DFT results

## calcium magnesium hydride (CaMgH₄) (space group #11), -2.25% (010) biaxial strain
GGA-PBE results
cell length a: 5.732 Å
lattice parameter b: 3.702 Å
unit-cell parameter c: 5.973 Å
mass per unit volume: 1.822 g cm⁻³
mean distance to the closest neighbouring atom: 1.994 Å
shortest Mg nearest-neighbour distance: 1.897 Å

## rock-salt AgCl (space group Fm-3m), +3% shear strain between [001] and [110]
GFN1-xTB (tight binding) results
elastic strain energy: 0.155 meV/atom
τ: 0.079 GPa